DFT results

When Ru(cyclo[CH2CHCHCHCHCH])(C6H6) adsorbed on Ru/Si-terminated CsCl-type RuSi(110) is calculated with rev-vdW-DF2, the shortest Ru-Si distance (adsorbate Ru, surface Si) is 2.35 Å, the shortest Ru_ads–Ru_surf distance is 2.72 Å, the shortest C-Ru distance (adsorbate C, surface Ru) is 2.30 Å, the longest intra-adsorbate Ru-C bond length is 2.38 Å and the longest C–C bond in the adsorbed species is 1.53 Å.